Simulation summary

PBE run on MgZn2O3 [P3m1, #156], Va_O^0 defect (site 5 of 6), 36-atom cell, from the pure elements finished: defect formation energy = 4.27 eV
PBE run on Ge2Si [P3m1, #156], Va_Si^0 defect (site 1 of 2), 24-atom cell, Ge-rich (remark: doubtful) finished: defect formation energy = 2.21 eV
PET-OMat-S (machine-learned potential) run on GeSn3 [P2/m, #10], Ge_Sn^0 defect (next to 2 Ge and 2 Sn), 32-atom cell, Sn-rich finished: defect formation energy = 0.07 eV
rev-vdW-DF2 run on PbCdSnTe3 [P3m1, #156], Sn_Te^0 defect (next to 3 Pb and 3 Sn), 24-atom cell, from the pure elements (remark: doubtful: it includes the strain energy of another functional's geometry) finished: defect formation energy = 1.47 eV
PET-MAD-S 1.6 (machine-learned potential) run on delta′-NbN [P63/mmc], neutral N interstitial, 36-atom cell, N-rich finished: defect formation energy = 4.39 eV
PBE run on Ge3C [P3m1], neutral C vacancy, 36-atom cell, Ge-rich finished: defect formation energy = -0.70 eV
PBEsol run on epsilon-AuSn2, Sn_Au^0 defect, 24-atom cell, Sn-rich finished: defect formation energy = 0.56 eV
r2SCAN run on BiSbS3 [P-1, #2], S_Sb^0 defect, 30-atom cell, from the pure elements (remark: doubtful: it includes the strain energy of another functional's geometry) finished: defect formation energy = 1.46 eV
PET-MAD-S 1.6 (machine-learned potential) run on NbMo3S8 [Pmm2, #25], Nb_Mo^0 defect (site 2 of 3), 24-atom cell, from the pure elements (remark: doubtful: it includes the strain energy of another functional's geometry) finished: defect formation energy = -0.75 eV
PBE run on ZrTiO4 [I-4m2, #119], Ti_Zr^0 defect, 30-atom cell, from the pure elements (remark: doubtful) finished: defect formation energy = 1.10 eV
optB88-vdW run on TaSnS4 [P2/m, #10], Va_S^0 defect (next to 2 Sn and 1 Ta), 24-atom cell, from the pure elements (remark: doubtful: it includes the strain energy of another functional's geometry) finished: defect formation energy = 1.06 eV
PET-MAD-S 1.6 (machine-learned potential) run on Sr5Si2Se [P4/mmm], neutral Si vacancy, 32-atom cell, from the pure elements finished: defect formation energy = 0.36 eV
SevenNet-0 (machine-learned potential) run on Ba2SnTiO6 [Amm2], neutral O vacancy (next to 1 Sn and 1 Ti), 30-atom cell, from the pure elements finished: defect formation energy = 3.94 eV
PET-OMAD-S (machine-learned potential) run on In6P3As2Sb [P-4m2], neutral As-on-In antisite (site 1 of 3), 24-atom cell, from the pure elements finished: defect formation energy = 1.67 eV
PBE run on SrPtSb [P-6m2, #187], Sb_Pt^0 defect, under +0.75% of biaxial strain in the (0001) plane (on the ordered crystal's own axes), 24-atom cell, from the pure elements (remark: doubtful: it includes the strain energy of another functional's geometry) finished: defect formation energy = 1.60 eV
LDA run on HfZr3O8 [Amm2], neutral O vacancy (site 1 of 6), 24-atom cell, from the pure elements (remark: doubtful: it includes the strain energy of another functional's geometry) finished: defect formation energy = 6.77 eV